ZnIn$_{2}$S$_{2}$TeSe [P1] by MACE-MPA-0 (machine-learned potential) => shear sound speed (polycrystalline) 1.897 km s⁻¹, Debye temperature (elastic) 205.8 K
La$_{2}$NiRhGe$_{6}$ [Amm2] by DFT-HSE06 => shear sound speed (polycrystalline) 2.618 km s⁻¹, Debye temperature (elastic) 324.9 K
Cs4K3RbTe4 [P-43m] by MACE-MPA-0 (machine-learned potential) => shear sound speed (polycrystalline) 1.003 km s⁻¹, Debye temperature (elastic) 89.28 K
Gd3RbK2S6 [C2/m] by DFT-r2SCAN => shear sound speed (polycrystalline) 2.601 km s⁻¹, Debye temperature (elastic) 285.9 K
Ru$_{2}$Ni [C2/c] by DFT-PBEsol => shear sound speed (polycrystalline) 3.454 km s⁻¹, Debye temperature (elastic) 496.8 K
KTlPdClBr3 [Pm] by DFT-PBEsol => shear sound speed (polycrystalline) 1.279 km s⁻¹, Debye temperature (elastic) 133.6 K
Ca$_{4}$SeTe$_{3}$ [Cmmm] by DFT-PBEsol => shear sound speed (polycrystalline) 2.503 km s⁻¹, Debye temperature (elastic) 266.6 K
Rb$_{2}$InBiIBr$_{5}$ [P1] by DFT-r2SCAN => shear sound speed (polycrystalline) 1.009 km s⁻¹, Debye temperature (elastic) 97.68 K
TaTiMo10 [P-1] by EAM (force field) => shear sound speed (polycrystalline) 3.267 km s⁻¹, Debye temperature (elastic) 431.7 K
In2GaAl2N5 [R3m] by DFT-PBEsol => shear sound speed (polycrystalline) 3.741 km s⁻¹, Debye temperature (elastic) 534.5 K
RhNiAl$_{2}$ [Pmma] by DFT-PBEsol => shear sound speed (polycrystalline) 3.051 km s⁻¹, Debye temperature (elastic) 439.5 K
Sc$_{4}$S$_{3}$O$_{3}$ [C2] by DFT-PBEsol => shear sound speed (polycrystalline) 3.900 km s⁻¹, Debye temperature (elastic) 506.1 K
PbHg2TeSSe [P21] by DFT-PBEsol => shear sound speed (polycrystalline) 1.050 km s⁻¹, Debye temperature (elastic) 112.3 K
Cs$_{3}$TaSe$_{2}$Po$_{2}$ [Fmm2] by DFT-r2SCAN => shear sound speed (polycrystalline) 0.872 km s⁻¹, Debye temperature (elastic) 80.67 K
Bi2S2Se [Immm] by DFT-PBEsol => shear sound speed (polycrystalline) 1.435 km s⁻¹, Debye temperature (elastic) 155.6 K
MgMn$_{3}$SeTe$_{3}$ [C2] by DFT-PBEsol => shear sound speed (polycrystalline) 1.488 km s⁻¹, Debye temperature (elastic) 164.3 K
Mg$_{2}$Hf$_{2}$As$_{3}$P [Pm] by PET-OMat-S (machine-learned potential) => shear sound speed (polycrystalline) 2.607 km s⁻¹, Debye temperature (elastic) 316.1 K
FeNi2MgN [P4/mmm] by DFT-PBEsol => shear sound speed (polycrystalline) 3.620 km s⁻¹, Debye temperature (elastic) 547.7 K
K$_{2}$TeBr$_{4}$I$_{2}$ [C2/m] by DFT-PBEsol => shear sound speed (polycrystalline) 0.910 km s⁻¹, Debye temperature (elastic) 92.34 K
CaHg$_{3}$F$_{8}$ [Pm$\bar{3}$m] by DFT-PBEsol => shear sound speed (polycrystalline) 1.552 km s⁻¹, Debye temperature (elastic) 217.2 K
Ir4Sn7Pb [P-43m] by DFT-HSE06 => shear sound speed (polycrystalline) 1.867 km s⁻¹, Debye temperature (elastic) 224.5 K
CdHgZn$_{2}$TeSe$_{3}$ [Cm] by Stillinger-Weber (force field) => shear sound speed (polycrystalline) 2.058 km s⁻¹, Debye temperature (elastic) 229.2 K
SrCa$_{3}$N$_{2}$Br$_{2}$ [Pm] by PET-OMAD-S (machine-learned potential) => shear sound speed (polycrystalline) 3.008 km s⁻¹, Debye temperature (elastic) 360.8 K
Zn$_{2}$Cd$_{2}$SeTe$_{3}$ [C2] by DFT-PBEsol => shear sound speed (polycrystalline) 1.812 km s⁻¹, Debye temperature (elastic) 196.1 K